Simulation summary

crystal & symmetry & functional & result & observed \\
\hline
hausmannite (Mn3O4) & - & r2SCAN+U & energy gain of the lowest magnetic state found (collinear or noncollinear) over the trial's own order 0.0 meV per magnetic atom; noncollinear stabilization energy with the crystal structure held fixed 0.0 meV per magnetic atom; noncollinear (NCL) energy gain ΔE vs. the lowest collinear (CL) state 0.0 meV per magnetic atom; energy gain of noncoplanar order over the lowest coplanar or collinear state 0.0 meV per magnetic atom; energy gain of the most stable spin configuration, collinear or otherwise, over ferromagnetic alignment 44 meV per magnetic atom; magnetization allowing for noncollinear spins 0.00 T & - \\
SiS2 & R-3m, no. 166 & vdW-DF-cx & density 2.79 g/cc; energy relative to competing phases 26 meV per atom & SiS2 (orthorhombic, Ibam): density = 2.02 g/cm³ \\